Calculated properties

r2SCAN+rVV10 run on Ca3Pb2SnTe6 (space group No. 12) finished: total magnetic moment per atom = 0.00 μB/atom
r2SCAN run on Li2CrO4 (21-31) surface (space group No. 148), spin-unpolarized finished: surface formation energy = 0.42 J m-2
r2SCAN+rVV10 run on (CS2)(S12) (space group No. 166), (02-21) surface finished: surface formation energy = 0.16 J m-2
HSE06 run on BaMgSe2 (space group No. 62) finished: calculated band-gap energy = 2.99 eV
r2SCAN+rVV10 run on NdSiC6 (space group No. 191) finished: heat of formation = -0.19 eV atom⁻¹
the study of a defect (r2SCAN+rVV10, against HSE06's band edges) run on orpiment (As2S3) (space group No. 14), arsenic antisite on the sulfur site (AsS) finished: E_form (mid-gap Fermi level, growth conditions favoring the defect) = 1.18 eV
r2SCAN run on YbIrGa (210) surface (space group No. 62) (remark: on (210), nearest to Ir) finished: DFT-r2SCAN energy of side-by-side CH4 dissociation products = -0.10 eV
r2SCAN+rVV10 run on TlBO3 (space group No. 62) finished: heat of formation = -1.60 eV atom⁻¹
r2SCAN+rVV10 run on Sr2BiAlS5 (space group No. 62) finished: total magnetic moment per atom = 0.00 μB/atom
r2SCAN run on Ba3Ir2O9 (space group No. 167) finished: heat of formation = -1.91 eV atom⁻¹
r2SCAN+rVV10 run on BaLa4As4S (space group No. 139) finished: crystallographic density Dx = 5.66 g/cm^3, ΔE vs. competing phases = 33 meV per atom, atomization energy per atom = 5.37 eV atom⁻¹
r2SCAN+rVV10 run on Ba2NdN2 (space group R-3m) finished: cell volume per atom = 26.2 Å³ per atom